Calculated properties

When monoclinic ordered Rb1.5Na0.5IrO4 (C2/m) is calculated with r2SCAN shifted to the HSE06 gap, the theoretical offset of the absorption onset above the band gap is 0.03 eV, the direct optical absorption onset E_onset at 10 μm⁻¹ is 2.22 eV, the linear absorption coefficient (direct transitions, 589 nm) is 2.8 per μm and the ideal solar cell efficiency for a 0.5 μm thick absorber with direct absorption only is 22.6 %. When tetragonal ordered Sn0.5Ge0.5O2 (I4_1md) is calculated with r2SCAN, the number of electrons in occupied 4p states per Ge atom is 1.0, the barycentre of the filled part of the Ge 4p band referenced to the valence band edge Ev is -4.82 eV, the number of electrons in occupied 2p states per O atom is 5.0 and the barycentre of the filled part of the O 2p band referenced to the valence band edge Ev is -2.87 eV. We ran r2SCAN on tetragonal La2Ni3CuP4 (P-4m2) and found that its La-5d N(EF) per eV per La atom is 0.20, its La-4f N(EF) per eV per La atom is 0.074, its Ni-3d N(EF) per eV per Ni atom is 0.43, its Cu-3d N(EF) per eV per Cu atom is 0.11 and its P-3p N(EF) per eV per P atom is 0.23. We ran r2SCAN+rVV10 on monoclinic ZrSnS3 (P2_1/m) and found that its electron effective mass along b is 0.45 m0, its effective electron mass in the c direction is 1.4 m0 and its electron effective mass perpendicular to the bc plane is 3.2 m0. When tetragonal Au2MnSn (P4/mmm) is calculated with r2SCAN, the formation energy is -0.15 eV/atom. We ran r2SCAN+rVV10 on RhBi3 (Pnma) and found that its intraband plasma frequency is 3.42 eV, its square root of the mean-square Fermi velocity is 4.83 ×10⁵ m/s, its interconnect figure of merit ρλ is 21.4 ×10⁻¹⁶ Ω m², its smallest intraband plasma frequency is 2.81 eV, its highest plasma frequency ωp in any direction is 4.22 eV and its ρλ along the most favorable axis is 14.9 ×10⁻¹⁶ Ω m². We ran r2SCAN on triclinic La3RuPd (P-1) and found that its elastic tensor component C24 is 2.4 GPa, its elastic tensor component C25 is -0.3 GPa, its elastic tensor component C26 is -2.4 GPa, its elastic tensor component C34 is 0.1 GPa, its elastic tensor component C35 is -4.3 GPa and its elastic tensor component C36 is -3.2 GPa. We ran r2SCAN on rhombohedral LaRh(BO3)2 (R-3) and found that its band gap pressure coefficient is 13.5 meV/GPa, its theoretical dE_g/d ln V is -2.13 eV, its theoretical derivative of the smallest direct gap with respect to ln V is -2.37 eV and its bulk modulus of elasticity is 157 GPa. We ran r2SCAN on tetragonal ScHfZnAl (P4mm) and found that its intraband plasma frequency is 2.48 eV, its square root of the mean-square Fermi velocity is 3.45 ×10⁵ m/s, its interconnect figure of merit ρλ is 31.0 ×10⁻¹⁶ Ω m², its smallest intraband plasma frequency is 1.94 eV, its highest plasma frequency ωp in any direction is 2.71 eV and its ρλ along the most favorable axis is 27.2 ×10⁻¹⁶ Ω m². When orthorhombic PdCu3Au2 (Cmmm) is calculated with r2SCAN, the mean Bader effective charge QB of Pd is -0.25 e, the mean Bader effective charge QB of Cu is 0.32 e and the mean Bader effective charge QB of Au is -0.36 e. We ran r2SCAN shifted to the HSE06 gap on SrGaCmO4 (I4mm) and found that its static refractive index n(0) is 2.01, its optical permittivity ε_opt is 4.03, its index of refraction at 589 nm is 2.04, its zero-frequency electronic birefringence Δn(0) is 0.029, its birefringence at 589 nm is 0.028 and its Abbe no. is 42. We ran r2SCAN on ZrMnAs2 (P4/nmm) and found that its intraband plasma frequency is 4.27 eV, its square root of the mean-square Fermi velocity is 5.38 ×10⁵ m/s, its interconnect figure of merit ρλ is 17.6 ×10⁻¹⁶ Ω m², its smallest intraband plasma frequency is 2.16 eV, its highest plasma frequency ωp in any direction is 5.00 eV and its ρλ along the most favorable axis is 13.4 ×10⁻¹⁶ Ω m². We ran r2SCAN on orthorhombic Au10Al2Bi (Fmmm) and found that its Au–Al nearest-neighbor distance is 2.63 Å, its distance between nearest gold atoms is 2.82 Å and its Au–Bi nearest-neighbor distance is 2.98 Å. When orthorhombic LiWSbO6 (Pbcn) is calculated with r2SCAN, the theoretical lowest direct bandgap is 3.27 eV and the theoretical band gap with SOC is 3.27 eV. When hexagonal rubidium manganese bromide (P6_3/mmc) is calculated with HSE06, the theoretical Eg is 4.63 eV. We ran r2SCAN on orthorhombic EuFeOSe (Cmc2_1) and found that its convex hull distance ΔE_hull is 58 meV atom⁻¹, its energy of cohesion is 4.88 eV/atom and its ρ_calc is 6.27 g/cm³.